{"formula": "CrCoNiRh", "sg": "Pmmm, no. 47", "xc": "DFT (r2SCAN)", "field gradient Vzz (Cr) [×10²¹ V/m²]": 1.46, "field gradient's asymmetry (Cr)": 0.22, "quadrupole coupling size (Cr) [MHz]": 5.30, "highest NQR line (Cr) [MHz]": 2.67, "field gradient Vzz (Co) [×10²¹ V/m²]": 1.91, "field gradient's asymmetry (Co)": 0.32}
{"formula": "Cu₂AuGa", "sg": "Pmmn, no. 59", "xc": "DFT (r2SCAN)", "field gradient Vzz (Cu) [×10²¹ V/m²]": -0.77, "field gradient's asymmetry (Cu)": 0.61, "quadrupole coupling size (Cu) [MHz]": 4.11, "highest NQR line (Cu) [MHz]": 2.18, "field gradient Vzz (Ga) [×10²¹ V/m²]": -2.41, "field gradient's asymmetry (Ga)": 0.94}
{"formula": "ScSbTe", "sg": "Pnma, no. 62", "xc": "r2SCAN+rVV10", "field gradient Vzz (Sc) [×10²¹ V/m²]": -1.53, "field gradient's asymmetry (Sc)": 0.40, "quadrupole coupling size (Sc) [MHz]": 8.13, "highest NQR line (Sc) [MHz]": 1.71, "field gradient Vzz (Sb) [×10²¹ V/m²]": -34.6, "field gradient's asymmetry (Sb)": 0.02}
{"formula": "Rb2ReBr5F", "sg": "I4mm", "xc": "r2SCAN+rVV10", "field gradient Vzz (Rb) [×10²¹ V/m²]": 1.27, "field gradient's asymmetry (Rb)": 0.02, "quadrupole coupling size (Rb) [MHz]": 4.11, "highest NQR line (Rb) [MHz]": 2.05, "field gradient Vzz (Re) [×10²¹ V/m²]": -15.4, "field gradient's asymmetry (Re)": 0.00}
{"formula": "NaNb₁₀O₁₈", "sg": "P2₁/c, no. 14", "xc": "DFT (r2SCAN)", "field gradient Vzz (Na) [×10²¹ V/m²]": -0.49, "field gradient's asymmetry (Na)": 0.33, "quadrupole coupling size (Na) [MHz]": 1.24, "highest NQR line (Na) [MHz]": 0.633}
{"formula": "dipotassium tetrachlorozincate", "sg": "Pna2₁, no. 33", "xc": "r2SCAN+rVV10", "field gradient Vzz (Zn) [×10²¹ V/m²]": -1.50, "field gradient's asymmetry (Zn)": 0.57, "quadrupole coupling size (Zn) [MHz]": 4.42, "highest NQR line (Zn) [MHz]": 1.26}
{"formula": "Li₃Ni₂F₇", "sg": "Cmc2₁, no. 36", "xc": "r2SCAN+U", "field gradient Vzz (Ni) [×10²¹ V/m²]": -0.93, "field gradient's asymmetry (Ni)": 0.60, "quadrupole coupling size (Ni) [MHz]": 3.63, "highest NQR line (Ni) [MHz]": 1.92}
{"formula": "SrThP2", "sg": "R-3m", "xc": "r2SCAN+rVV10", "field gradient Vzz (Sr) [×10²¹ V/m²]": -1.85, "field gradient's asymmetry (Sr)": 0.00, "quadrupole coupling size (Sr) [MHz]": 13.6, "highest NQR line (Sr) [MHz]": 2.27, "field gradient Vzz (Th) [×10²¹ V/m²]": 8.60, "field gradient's asymmetry (Th)": 0.00}